Calculated properties

- ZnHg2Cd2S5 in I-4m2: hybrid DFT (HSE06) calculated smallest direct gap 1.481 eV
- TiTaN2 in Cmc2_1, constrained to the TaWN2 lattice: HSEsol density of states within about 0.2 eV of the Fermi level 0.474 states/eV per atom